(101)-oriented alpha-cristobalite SiO2 with 4.9 Q3 Si-OH surface sites per nm², band of the Si-O stretch of O bonded to Mo and Si (one mode per cell) at the reacting site after the step O-H* + Mo(NtBu)2(NMe2)2 → O-Mo(NtBu)2(NMe2)* + HNMe2, 1.6 nm² surface cell by GGA-PBEsol (remark: not checked against measurements; the product may have lower forms; rough, from few k-points) → infrared band strength per cell, summed over the two in-plane axes 160 km/mol